Computed values

Crystal & Case & Functional & Remark & Energy of the heaped or upright form less the flat-lying form [eV] \\
\hline
Sb_4 cluster supported on a WSe2 monolayer & no reaction with the surface & PBEsol & the same calculation in r2SCAN+rVV10 missed its lab check & -1.87 \\
6-atom Cu cluster on β-Si3N4(0001) with 6.0 Si-H and 6.0 NH per nm² & no reaction with the surface & rev-vdW-DF2 & the same calculation in r2SCAN+rVV10 missed its lab check; rests on an intact structure that is metastable against reacting with the surface; the flat form isn't level & -0.47 \\
Ni4/MoS2 monolayer, freestanding, with 1 in 16 top S atoms vacant & no reaction with the surface & r2SCAN+rVV10 & this method missed its lab check & -0.11 \\
cluster of 6 Mo atoms on the clean Ta termination of θ-TaN(0001) & no reaction with the surface & PBEsol & the same calculation in r2SCAN+rVV10 missed its lab check; a larger cell may hold a lower, longer shape & 0.78 \\
a 3-atom In cluster on bare TiN(100) & unreacted with the surface & PBEsol & the same calculation in r2SCAN+rVV10 missed its lab check & 0.78 \\
Ir_6 cluster on the clean m-HfO2(-111) surface & no reaction with the surface & HSE06+D3(BJ)//r2SCAN+rVV10 & the same calculation in r2SCAN+rVV10 missed its lab check; rests on an intact structure that is metastable against reacting with the surface; the program warned about an electronic state & -0.26 \\
Sb6/Mo(110) & no reaction with the surface & PBEsol & the same calculation in r2SCAN+rVV10 missed its lab check & 4.19 \\
Au6/Ta(110) & no reaction with the surface & RPBE & the same calculation in r2SCAN+rVV10 missed its lab check & 1.48 \\